DFT results

[DFT-r2SCAN] triclinic Na2Cu2Si4O11 [P-1]: magnetic moment per atom = 0.00 μB/atom
[DFT-r2SCAN] monoclinic FeTa2S6 (iron tantalum sulfide) [Cm]: refractive index nz for z-polarised light = 2.497, refractive index nb (E ∥ b) = 3.806, refractive index for light polarized along the a axis = 3.810
[DFT-HSE06] orthorhombic DySI [Pmmn], hole transport: peak τ-scaled power factor σS²/τ at 300 K = 13 ×10¹⁰ W/(m K² s), peak τ-scaled power factor σS²/τ at 600 K = 30 ×10¹⁰ W/(m K² s), peak τ-scaled power factor σS²/τ at 900 K = 46 ×10¹⁰ W/(m K² s)
[r2SCAN + SOC] Cu2MoO4 [Fddd], electrons: Seebeck coefficient α for a doping density of 1e+18/cm³ at 600 K = -784 μV K⁻¹, Seebeck coefficient α for a doping density of 1e+19/cm³ at 600 K = -586 μV K⁻¹, Seebeck coefficient α for a doping density of 1e+20/cm³ at 600 K = -388 μV K⁻¹, Seebeck coefficient α for a doping density of 1e+21/cm³ at 600 K = -195 μV K⁻¹
[r2SCAN+U] rhombohedral MnZr4(PO4)6 [R-3], 300 K: median MFP of heat-carrying phonons = 18 nm, median speed of heat-carrying phonons = 3.1 km s⁻¹, median relaxation time of heat-carrying phonons = 3.3 ps
[r2SCAN + SOC] rhombohedral CaPdF6 (calcium palladium fluoride) [R-3], n-type carriers (remark: The electrons are so heavy that they may hop rather than move in bands, which the calculation assumes): Seebeck coefficient α for a doping density of 1e+18/cm³ at 600 K = -869 μV K⁻¹, Seebeck coefficient α for a doping density of 1e+19/cm³ at 600 K = -671 μV K⁻¹, Seebeck coefficient α for a doping density of 1e+20/cm³ at 600 K = -472 μV K⁻¹, Seebeck coefficient α for a doping density of 1e+21/cm³ at 600 K = -273 μV K⁻¹
[r2SCAN+rVV10 and r2SCAN] cubic ordered GaSb0.25As0.75 [P-43m]: average electronic permittivity εel = 12.97
[r2SCAN+rVV10] ZrNI [R-3m], at 600 K: median velocity of phonons carrying heat along the best-conducting direction = 2.2 km s⁻¹, median relaxation time τ of the heat carriers in the direction of maximum thermal conductivity = 9.6 ps